Computed values

DFT-r2SCAN gives NdZnPO in R3̄m (at T = 300 K) a phonon frequency below which 50% of the heat is carried of 52 cm^-1 and a phonon frequency below which 90% of the heat is carried of 117 cm^-1.

DFT-r2SCAN predicts that CaGe₄O₉ in C2 (at T = 300 K) has a phonon frequency below which 50% of the heat is carried of 72 cm^-1 and a phonon frequency below which 90% of the heat is carried of 287 cm^-1.

DFT-r2SCAN gives Ba2NdRuO6 in C2/m (at 300 K) a phonon frequency below which 50% of the heat is carried of 109 cm^-1 and a phonon frequency below which 90% of the heat is carried of 329 cm^-1.

r2SCAN+rVV10 predicts that PdGeSeS₂ in C2/m (at T = 300 K) has a phonon frequency below which 50% of the heat is carried of 64 cm^-1 and a phonon frequency below which 90% of the heat is carried of 130 cm^-1.

DFT-r2SCAN gives BaYCuS₃ in Cmcm (at T = 600 K) a phonon frequency below which 50% of the heat is carried of 55 cm^-1 and a phonon frequency below which 90% of the heat is carried of 148 cm^-1.

DFT-r2SCAN gives AuCd-type MoPt (at T = 300 K) a phonon frequency below which 50% of the heat is carried of 113 cm^-1 and a phonon frequency below which 90% of the heat is carried of 181 cm^-1.

r2SCAN+U gives FeGaRuO₆ in P3̄1c (at T = 300 K) a phonon frequency below which 50% of the heat is carried of 70 cm^-1 and a phonon frequency below which 90% of the heat is carried of 175 cm^-1.

DFT-r2SCAN predicts that Zr₂O(PO₄)₂ in Cmce (at T = 300 K) has a phonon frequency below which 50% of the heat is carried of 75 cm^-1 and a phonon frequency below which 90% of the heat is carried of 217 cm^-1.

DFT-r2SCAN predicts that Na₂Cr₂TiS₆ in C2/m (at T = 300 K) has a phonon frequency below which 50% of the heat is carried of 70 cm^-1 and a phonon frequency below which 90% of the heat is carried of 170 cm^-1.

r2SCAN+U gives Na₂Ti₃Cl₈ in C2/m (at T = 300 K) a phonon frequency below which 50% of the heat is carried of 44 cm^-1 and a phonon frequency below which 90% of the heat is carried of 120 cm^-1.

DFT-r2SCAN predicts that LiErW₂O₈ in P2/c (at T = 300 K) has a phonon frequency below which 50% of the heat is carried of 62 cm^-1 and a phonon frequency below which 90% of the heat is carried of 392 cm^-1.

DFT-r2SCAN predicts that ZrSi2-type HfSi₂ (at T = 600 K) has a phonon frequency below which 50% of the heat is carried of 78 cm^-1 and a phonon frequency below which 90% of the heat is carried of 248 cm^-1.